According to rSCAN, a freestanding sheet of GeBiSbTe₄ has a calculated min. direct gap of 0.720 eV.